First-principles data

Q: What does r2SCAN give for Au₃TaSe₂Te₂ (Cmm2, #35)?
A: The mass per unit volume is 8.333 g/cm³, the mean nearest-neighbour distance is 2.581 Å, the unit cell dimension a is 8.556 Å, the cell parameter along the b axis is 8.944 Å, the unit-cell parameter c is 6.172 Å and the average distance from the Au site to its 4 nearest neighbors is 2.661 Å.

Task: estimate the vdW-DF3-opt2 result for HfScInAl (I4/mmm).
Answer: density of electronic states g(E) within roughly 0.2 eV on either side of the Fermi level 0.950 states/eV per atom

Task: estimate the PBEsol result for GaAl2N3 (Immm) (at 6 GPa) (remark: without LO-TO splitting).
Answer: highest-frequency Γ mode without LO–TO splitting 665 cm-1

Task: estimate the PET-OMAD-S (machine-learned potential) result for CdZnHg2SeTe3 (Cm).
Answer: aggregate shear-wave velocity VS 1.427 km/s and θD from the mean sound velocity 151.7 K

Task: estimate the PET-OMat-S (machine-learned potential) result for PdRh2Ga3 (P4/mmm).
Answer: average volume per atom 14 Å^3/atom

Q: What does r2SCAN give for LaLu₃O₆ (Pmn2₁, #31) (under biaxial strain of +1% in the (100) plane)?
A: The lowest optical phonon frequency at Γ (imaginary shown as negative) is 46.42 cm-1, the average high-frequency dielectric constant is 4.551 and the mean long-wavelength refractive index is 2.133.

Q: What does HSE06 give for InAl₂GaO₆ (Cm, #8)?
A: The mean Al–neighbor distance (4 nearest neighbors) is 1.855 Å and the mean Ga–neighbor distance (4 nearest neighbors) is 1.835 Å.

Task: estimate the HSE06 result for ordered Cd₀.₆Hg₀.₄Se (I4̄m2, #119).
Answer: average volume per atom 29 Å^3/atom

Q: What does PET-OMat-S (machine-learned potential) give for YPd₂Al₃ (P6/mmm, #191) (+3% (101̄0) biaxial strain, out-of-plane dimension fixed)?
A: The lowest optical phonon frequency at Γ (imaginary shown as negative) is 94.95 cm-1.

Task: estimate the bond-order (force field) result for ordered Zn₀.₂₅Cd₀.₇₅Te (Amm2, #38).
Answer: average volume per atom 34 Å^3/atom

Q: What does MS-B86bl give for LaBiO₄ (I4₁/a, #88)?
A: The average volume per atom is 15 Å^3/atom.

Task: estimate the PBEsol result for CsSrH₂F (P4/mmm, #123).
Answer: lowest optical phonon frequency at Γ (imaginary shown as negative) 32.40 cm-1, average high-frequency dielectric constant 3.037, mean long-wavelength refractive index 1.743 and ne − no -0.016

Q: What does r2SCAN+rVV10 give for WSiO₄ (I4₁md, #109)?
A: The average volume per atom is 9 Å^3/atom.

Q: What does r2SCAN give for cubic BAs (F-43m) (+1% biaxial strain in the (110) plane)?
A: The lowest optical phonon frequency at Γ (imaginary shown as negative) is 680.5 cm-1, the isotropic average of the lattice thermal conductivity tensor at room temperature is 1337 W/mK and the directionally averaged lattice thermal conductivity at room temperature without isotope scattering is 1567 W/mK.
When unstrained BAs (cubic, F-43m) is measured, the thermal conductivity is 1300 W/(m K).

Task: estimate the HSE06 result for Nb4B2SnSb (P-6m2).
Answer: density of electronic states g(E) within roughly 0.2 eV on either side of the Fermi level 0.237 states/eV per atom

Task: estimate the MACE-MPA-0 (machine-learned potential) result for HfTaPt₁₀ (C2/m, #12).
Answer: average volume per atom 16 Å^3/atom